At the DFT-LDA level, a free-standing 2D crystal of Li2PdBr6 in P-31m, no. 162 (3 layers) shows an electron affinity χ of 5.9 eV.
According to r²SCAN, a neutral Co vacancy in CuCo2O4 in Fd-3m (28-atom cell, from the pure elements) has an energy of formation of 3.9 eV.
According to SG4, a Ga-for-Al substitution (site 3 of 3) in In4Al3P5Sb2 in Cm, no. 8 (16.7% Ga) has a calculated widest band gap in the vicinity of the Fermi level of 0.475 eV and a calculated energy gap between occupied and unoccupied states of 0.475 eV.
At the HSE03 level, Sb substituting for Te in Mg2SiTe4 in I-42m (1 in 20) shows a calculated widest band gap in the vicinity of the Fermi level of 1.209 eV, a calculated energy gap between occupied and unoccupied states of 1.209 eV, a total magnetization of the cell of 1 Bohr magnetons and a maximum local spin moment of 0.503 Bohr magnetons.
According to HSE, P substituting for V in ilmenite-type CuVO3 in R-3 (1 in 8) has a calculated widest band gap in the vicinity of the Fermi level of 1.564 eV and a calculated energy gap between occupied and unoccupied states of 1.564 eV.
At the GGA-PBEsol level, TiPt(001) surface in Pnma, no. 62 (10.9 Å film) shows a work function of 4.1 eV.
According to HISS, Ba substituting for Sr (11-fold site) in Sr3Sn4Sb in I4/mcm (1 in 12) has a density of states within about 0.4 eV of the Fermi energy of 0.401 states/eV per atom.
According to HSE, the (11-20) surface of PrAlH6 in R-3m (12.6 Å film) has an electron affinity χ of 3.0 eV.
At the MACE-MPA-0 (machine-learned potential) level, a neutral Ba-site vacancy in BaPdP in P-6m2, no. 187 (24-atom cell, from the pure elements) shows an energy of formation of 3.5 eV.
According to r²SCAN, a neutral Si vacancy in CrSi in P4/nmm (32-atom cell, Cr-rich) has an energy of formation of 2.1 eV.
According to BLYP, a neutral Hg-site vacancy (next to 2 S and 2 Se) in Hg3SSeTe in Imm2, no. 44 (30-atom cell, from the pure elements) (remark: doubtful: it includes the strain energy of another functional's geometry) has an energy of formation of 1.5 eV.
According to r²SCAN, CaNiSiGe2 in I4mm, no. 107 has a formation energy of -0.4 eV/atom.
At the GGA-PBEsol level, a neutral S-site vacancy (site 2 of 6) in Mg3Cd2HgS6 in Cm, no. 8 (36-atom cell, from the pure elements) shows an energy of formation of 2.3 eV.
According to HSE, SrAg2S2(0001) surface in P-3m1, no. 164 (20.7 Å film) has a calculated band-gap energy of 1.8 eV.
According to SOGGA11, a N-for-C substitution in RbC2O2 in P-1, no. 2 (1 in 12) has a total magnetization of the cell of 1 Bohr magnetons and a maximum local spin moment of 0.229 Bohr magnetons.
According to r²SCAN, the (001) surface of Rh (elemental rhodium) (17.0 Å film) has a density of states within about 0.2 eV of the Fermi energy of 1.355 states/eV per atom.
At the optPBE-vdW level, a neutral Sn-site vacancy in Pd9AgSn2 in P4/mmm, no. 123 (24-atom cell) shows a density of states within about 0.4 eV of the Fermi energy of 0.904 states/eV per atom.
According to PBEsol+DMFT, Ti3Cu3O in Fd-3m has a largest paramagnetic-state d-shell local moment at long times of 0.302 Bohr magnetons and a largest instantaneous d-electron local moment of 1.641 Bohr magnetons.
According to HSE, LaCu3P2(100) surface in C2/m, no. 12 (6.6 Å film) has a density of states within about 0.2 eV of the Fermi energy of 0.252 states/eV per atom.
At the PET-MAD-S 1.6 (machine-learned potential) level, VMo(110) surface in Pm-3m, no. 221 (12.9 Å film) shows a specific surface energy of 2.9 J/m^2.
At the rev-vdW-DF2 level, Ba2As in Fm-3m, no. 225 shows a density of states within about 0.4 eV of the Fermi energy of 0.742 states/eV per atom.
According to N12, ScZrTi2P2(100) surface in I4mm, no. 107 (7.3 Å film) (remark: doubtful: it includes the strain energy of another functional's geometry) has a specific surface energy of 2.1 J/m^2.
At the r2SCAN+D3(BJ) level, NbMoS2Se2 in Cm, no. 8 shows a cell parameter a of 12.44 Å, a lattice parameter b of 3.326 Å, a unit-cell edge length c of 5.771 Å, a volumetric mass density of 5.786 g cm⁻³, an average nearest-neighbor distance ⟨d_NN⟩ of 2.460 Å and a lattice parameter β (conventional cell) of 98.91 deg.
According to GGA-PBEsol, Pd2Au3Sn2(100) surface in C2/m, no. 12 (9.2 Å film) (remark: doubtful) has a density of states within about 0.2 eV of the Fermi energy of 0.289 states/eV per atom.